DFT results

Within r²SCAN+rVV10, a perovskite cell of 4 SrTiO3 units with 1 of its titanium atoms replaced by hafnium (film orientation: (001), biaxial strain: -1%, SG: P4) (remark: not checked against measurements; functionals give different space groups; for one orientation of the dopants) is found to have a strain energy relative to the unstrained cell of 2.2 meV per formula unit and a mean in-plane stress σ_∥ (tension positive) of -1.4 GPa.

the gas-phase dissociative ionization e⁻ + CF3OH → CF2OH + F⁺ + 2 e⁻ (parent molecule: trifluoromethanol) was studied in ωB97M-V//ωB97X-D3(BJ), where its thermodynamic energy threshold E_thr at 0 K equals 22.93 eV.

Within r2SCAN, ZrO2, tetragonal, S.G. P42/nmc, 3.12% of cation sites occupied by Sn (relaxed lattice parameters and positions (zero stress), one Zr31SnO64 SQS, no configurational averaging) (remark: the same calculation in r2SCAN+rVV10 missed its lab check) is found to have a mean static dielectric constant at fixed strain of 58.9, a lowest eigenvalue of the clamped static dielectric tensor of 18.3, a middle principal static relative permittivity at fixed strain of 74.1 and a largest eigenvalue of the static dielectric tensor at fixed strain of 84.4.

Li2RhAl [F-43m, #216] (r2SCAN-optimized geometry) was studied in HSE06 + Boltzmann transport with a constant mean free path (remark: not checked against measurements), where its transverse Lorentz-force magnetoresistance Δρ/ρ (mean over three axes, B × MFP = 100 T nm) equals 0.71 %, its transverse Lorentz-force magnetoresistance Δρ/ρ (mean over three axes, B × MFP = 1000 T nm) equals 23 %, its relative resistivity change from orbital motion in a longitudinal magnetic field, averaged over three axes at Bℓ = 100 T nm equals 0.23 % and its relative resistivity change from orbital motion in a longitudinal magnetic field, averaged over three axes at Bℓ = 1000 T nm equals 5.3 %.

Within transition-state theory on HSE06-D3(BJ)//r²SCAN+rVV10, the reaction SiMe3(NMe2) → SiMe3* + NMe2* (SiMe3(NMe2) = (dimethylamino)trimethylsilane) on amorphous Al2O3 with 7.2 OH per nm² (1.11 nm² cell, gas at 10 Pa) (remark: r2SCAN+rVV10 missed its lab check on sticking probabilities; one patch of a glass that a learned potential made; the product can fall back, so it assumes a further step that takes 1 s; the slab has a lower form; with estimated vibrations) is found to have a log₁₀ of the net reaction rate per surface site (s⁻¹) at 150 °C, side reactions ignored of -17.3, a log₁₀ of the net reaction rate per surface site (s⁻¹) at 250 °C, side reactions ignored of -17.0, a log₁₀ of the net reaction rate per surface site (s⁻¹) at 350 °C, side reactions ignored of -16.8 and a log₁₀ of the net reaction rate per surface site (s⁻¹) at 450 °C, side reactions ignored of -16.7.

Mn substituting for In (Mn_In) in bixbyite indium oxide (charge 0, spin 2, on the In site with 6 O at a mean 2.19 Å, about C2 symmetry, nucleus: In with 6 O at 2.13 to 2.25 Å, 3.31 Å from the atom with the most spin, mean of 2 alike) was studied in DD-PBE0 on HSE06 geometries (remark: the isotropic part lacks core polarization), where its indium-115 isotropic HFC constant equals 23.0 MHz and its b(¹¹⁵In) (A∥ = a + 2b) equals 1.02 MHz.

Li substituting for Zn (Li_Zn) in IGZO [P2/m, #10] (ordered cations, ground-state configuration in each charge state) was studied in HSE06 (remark: the supercell may bias an open shell's anisotropy; not checked against measurements), where its defect level E(0/-1) − E_v, hydrostatic strain with ΔV/V₀ = -1.5% equals 0.599 eV, its defect level E(0/-1) − E_v, hydrostatic strain with ΔV/V₀ = +1.5% equals 0.701 eV, its thermodynamic transition level ε(0/-1) relative to the valence band maximum under -2% biaxial strain in the (001) plane equals 0.791 eV, its thermodynamic transition level ε(0/-1) relative to the valence band maximum under +2% biaxial strain in the (001) plane equals 0.490 eV, its Fermi level above E_V at which the stable charge state changes between 0 and -1, at -1% strain under uniaxial stress along [100] equals 0.659 eV and its Fermi level above E_V at which the stable charge state changes between 0 and -1, at +1% strain under uniaxial stress along [100] equals 0.645 eV.

Within LC-ωPBE-D3(BJ)/SMD//B3LYP-D4, the aqueous cleavage of the Zn-O bond of Zn(OH)(H2O)2-OGa(OH)2(H2O) (a cluster model of an oxide of In, Ga, Zn or Sn, such as IGZO or ITO) by acid hydrolysis with H3O⁺ (reactants plus 3 explicit H2O, etchant conc. 1 M, hydrolysis route) (remark: this method missed its lab check; the change with temperature is unreliable; the metal has fewer neighbors than in many solids, so may react far more easily than its film; the metal may hold too few waters; ωB97M-V's barriers on metals are below measured ones; forms with a further bridge, which can be much lower, were left out) is found to have a log10 of the per-bond transition state theory rate in s⁻¹ at 80 °C in 1 M etchant of 10.3 and a log10 of the per-bond transition state theory rate in s⁻¹ at 160 °C in 1 M etchant of 10.7.

Mn substituting for Si (Mn_Si) in beta-silicon nitride (charge -1, spin 2, about Cs symmetry, nucleus: Si with 4 N at 1.69 to 1.74 Å, 3.04 Å from the atom with the most spin) was studied in DD-PBE0 on HSE06 geometries (remark: the isotropic part lacks core polarization), where its Fermi-contact hyperfine coupling a for silicon-29 equals -5.58 MHz and its axial spin-dipolar term b of the ²⁹Si A-tensor (A∥ = a_iso + 2b) equals -0.67 MHz.

Within r2SCAN, Pb at the fcc Al Σ5 (210)[001] symmetric tilt GB (Γ = 1/0.89 atoms/nm²) (remark: not checked against measurements) is found to have a solute energy at the most stable free-surface site on either side of the fracture, relative to substitutional solution in bulk Al (negative = segregates) of -2.41 eV.

Within ωB97M-V/C-PCM//B3LYP-D4, Si–Si backbond rupture by HF in an aqueous medium at a Si(100) site modeled as Si(OH)2-Si on an edge of a Si10 cage with H termination (with 3 extra explicit water molecules and 1 M etchant, via an associative route) (remark: this method missed its lab check; the vibrations don't confirm a saddle) is found to have a ΔG(TS2, Si–Si cleavage) vs. separated reactants at 25 °C of 71.0 kJ/mol.

Within HSE06, an ordinary bond between two C atoms close to where SiO2 meets the polar faces of 4H-SiC (interface model 4) (1.1 Å into the 4H-SiC from interface 1, the Si face, (0001), of 4H-SiC against SiO2, at a site bonded to 1 C + 3 Si) (remark: one site in one model; one charge is only metastable; the defect moves or rebonds away from this site; this method missed its lab check) is found to have an ε(+1/0) − E_VBM, 4H-SiC of -0.89 eV, an ε(+1/0) relative to the conduction band minimum of 4H-SiC, measured downward of 4.02 eV, a thermodynamic charge-state transition energy (+1/0) measured from the valence band top of amorphous SiO2 of 1.63 eV and a conduction band minimum of amorphous SiO2 minus the (+1/0) charge transition level of 5.84 eV.